Calculated properties

Ag1 Al4 Cu8 [Pmm2]; r²SCAN; spectral width of the indefinite-permittivity range: 0.00 eV; ⟨ε$_2$^inter⟩ (800–2500 nm): 50
Cu1 In2 La1 Ni1 [P4/nmm]; r²SCAN; spectral width of the indefinite-permittivity range: 0.00 eV; ⟨ε$_2$^inter⟩ (800–2500 nm): 31